First-principles data

## AuBiOTe (space group Cmme), under 4.5 GPa
PBEsol+D3(BJ) results
volume per atom: 20 Å³ per atom

## ZrTi2Ni3Si3 (space group P3m1), (0001) in-plane biaxial strain of +1.5%
r2SCAN results
volume per atom: 15 Å³ per atom